a shorted capacitor of tetragonal (P4mm) PbTiO3 (001) between Pt(001) electrodes, 25 cation planes thick, ending in PbO, fcc Pt strained to fit the film, abrupt single-domain model, planes counted from the interface that the polarization points away from by r²SCAN+rVV10 (remark: not checked against measurements) -> N(E<sub>F</sub>) in cation plane 19 2.4e-06 per eV per cation, N(E<sub>F</sub>) in cation plane 20 2.3e-05 per eV per cation, N(E<sub>F</sub>) in cation plane 21 4.1e-05 per eV per cation, N(E<sub>F</sub>) in cation plane 22 0.00051 per eV per cation, N(E<sub>F</sub>) in cation plane 23 0.0015 per eV per cation, N(E<sub>F</sub>) in cation plane 24 0.010 per eV per cation